{"formula": "Zr at the Σ9 symmetric tilt boundary with GB plane (114) and tilt axis [1-10] in bcc Mo", "case": "solute on the roomiest Mo site, 0.84 nm² of boundary per solute atom", "xc": "r2SCAN", "remark": "this method missed its lab check", "segregation energy relative to a substitutional site in bulk Mo (negative = favorable segregation) [eV]": -1.52}
{"formula": "Cl segregated to the coincidence interface between Mo(001) and TiN(001)", "case": "area per solute 0.79 nm², supercell with 8:9 surface cells, rotation angle 45°, in-plane strains in TiN of -0.7% and -0.7%", "xc": "PBEsol", "remark": "not checked against measurements; an idealized interface, with no sites tried inside the TiN", "min E_seg vs. substitutional solute in bulk Mo (E_seg < 0: segregation favored) [eV]": -2.78}
{"formula": "interfacial Mg in the Mo(110)/SiO2(0001) coincidence interface (crystalline SiO2, α-quartz structure, O-terminated)", "case": "area per solute 1.19 nm², supercell with 17:6 surface cells, rotation angle 4.7°, in-plane strains in SiO2 of -0.9% and -4.3%", "xc": "r2SCAN", "remark": "not checked against measurements; an idealized interface, with no sites tried inside the SiO2; the partner has distorted", "min E_seg vs. substitutional solute in bulk Mo (E_seg < 0: segregation favored) [eV]": -2.23}
{"formula": "Mn at the coincidence interface of Mo(110) with Al-terminated α-Al2O3(0001)", "case": "substituting for Mo 0.4 Å from the interface plane, towards the Al2O3, one solute atom per 0.77 nm², matched at 11:4 surface cells, rotated by 7.1°, Al2O3 strained by 2.4% and -3.9%", "xc": "r2SCAN", "remark": "not checked against measurements; an idealized interface, with no sites tried inside the Al2O3; the cell's two interfaces act on each other across the thin layer", "segregation energy relative to a substitutional site in bulk Mo (negative = favorable segregation) [eV]": -0.74}